Calculated properties

r²SCAN+rVV10 gives an Ir atom (in C10H14IrO4; bonded to 3 O, and to 3 O of the surface) of the adsorbed product of the step O-H* + Ir(acac)3 → O-Ir(acac)2* + Hacac on hydroxylated α-Al2O3(0001), with 15.3 bridging OH per nm² (coverage 0.73 per nm²) (remark: the product may have lower forms) a smallest bonded Ir–O distance of 1.99 angstrom, a length of the longest iridium–oxygen bond of 2.05 angstrom, a shortest Ir–O bond length to the surface of 2.03 angstrom, a length of the longest bond from iridium to surface oxygen of 2.09 angstrom and a z − z(top heavy atom of the adsorbate-free surface) of 1.4 angstrom.
r²SCAN+rVV10 gives an Ir atom (in C10H14IrO4; bonded to 4 O, and to Si of the surface) of the adsorbed product of the step Si-H* + Ir(acac)3 → Si-Ir(acac)2* + Hacac on Si(100)-(2×1) with two H atoms per dimer, one at each end (adsorbed at an areal density of 0.85/nm²) (remark: the product may have lower forms) a smallest bonded Ir–O distance of 2.00 angstrom, a length of the longest iridium–oxygen bond of 2.01 angstrom, a distance from adsorbate Ir to the bonded surface Si atom of 2.31 angstrom and a z − z(top heavy atom of the adsorbate-free surface) of 2.5 angstrom.